Simulation summary

RbAg2Cl3 (space group Immm), (010) surface, 8.2 Å film by HSE06 -> valence band maximum below the vacuum level 6.7 eV
MgCd2SSe2 (space group Imm2), (010) slab, 12.6 Å thick film by PBEsol -> γ_surf 0.4 J m⁻²
UB2O6 (space group C2), two-dimensional crystal, N = 2 layers by rVV10 -> electron affinity χ 5.8 eV
Fe5CoNi4, thin film exposing the (110) face, ~8 Å slab cut parallel to {310} of the tetragonal parent structure, with Mn occupying the outermost Fe sites by v2-sregTM -> work function φ 4.1 eV